Calculated properties

* a-SiC:H (42 at.% H, Si$_{40}$C$_{44}$H$_{60}$), reaction Si-CH3 + HBr → Si-Br + CH4 of one molecule with one Si-CH3 bond, at one 1.87 Å bond picked for a low transition state, with the attacked Si bonded to 1 H and 3 C, and the leaving C to 3 H and 1 Si at angles of 107°, 112° and 114° to the bond, in the product: r2SCAN+rVV10 (remark: the glass is a bond-switching model) q$_{Bader}$(attacked Si) 2.64 e, atoms-in-molecules (AIM) net charge of the molecule's bromine -0.71 e
* amorphous HfSiO4, reaction Si-O + CH3OH → Si-OCH3 + H-O of one molecule with one Si-O bond, at one 1.66 Å bond picked as typical, with the attacked Si bonded to 4 O, and the leaving O to 1 Si and 2 Hf at angles of 100° and 101° to the bond, at the transition state: r2SCAN+rVV10 (remark: a learned potential made the glass; the highest of 2 saddles; a higher saddle may lie on the way) q$_{Bader}$(attacked Si) 3.22 e, net Bader charge on the departing O -1.43 e, atoms-in-molecules (AIM) net charge of the molecule's oxygen -1.31 e, Bader charge on the transferred H atom 0.66 e